First-principles data

With PBEsol+U+V (U and V by linear response), we obtain for MnP₂O₅F₂ (C2) a maximum atomic moment m_max within PBEsol+U+V of 4.19 μ_B.
Calculations on Ba₇Se₂Cl₁₀ (C2/m) with DFT-PBE yield a formation enthalpy of -2.47 eV/atom.
Calculations on BaZnGe₂Se₆ (P1) with DFT-PBEsol yield an atomic volume of 25.8 Å^3/atom.
Calculations on SrTi(BO₃)₂ (R3̄) with r2SCANh yield a formation enthalpy of -3.07 eV/atom.
With DFT-PBE, we obtain for the potassium scandium oxide KSc₃O₅ (R32) a formation enthalpy of -3.15 eV/atom.
Calculations on NaBi(BO3)2 (R-3c) with DFT-r2SCAN yield a net magnetic moment μ of 0.00 μB per atom.
Calculations on the lanthanum lutetium telluride LaLuTe₃ (Cmcm) (start: r²SCAN) with G₀W₀@r2SCAN yield a minimum direct G0W0 band gap (r2SCAN starting point) of 1.43 eV and a smallest vertical gap minus band gap by single-shot GW on r2SCAN orbitals of 0.36 eV.
With DFT-r2SCAN, we obtain for the potassium barium niobium oxide KBa₂NbO₅ (C2) a formation enthalpy of -2.87 eV/atom.
With DFT-r2SCAN, we obtain for intermetallic ScFeInAl₄ (P4/mmm) a net magnetic moment μ of 0.00 μB per atom.
With r2SCAN+rVV10, we obtain for the cesium tin fluoride Cs₄SnF₆ (Cm) an atomic volume of 24.9 Å^3/atom.
Calculations on IrPSe (Pca21) with DFT-PBE yield a ρ of 9.96 g/cm³, a formation energy with respect to competing phases of -113 meV/atom and a cohesive energy Ec of 5.13 eV/atom. Measurements on IrPSe (pyrite-type derivative) find a density of 10.3 g/cm³ (298 K, ordered, X-ray density).
With DFT-PBE, we obtain for elpasolite Cs₂KCrF₆ a net magnetic moment μ of 0.30 μB per atom.